First-principles data

K1 Li1 Nb2 O6 [No. 160], (0001)-plane biaxial strain: -0.8%
functional: r2SCAN
remark: doubtful
unit-cell parameter c: 16.29 angstrom

VSe2, sheet, +1.5% biaxial strain in its plane
functional: PBEsol
remark: not the ground state; doubtful
density of states within about 0.2 eV of the Fermi energy: 0.602 states/eV per atom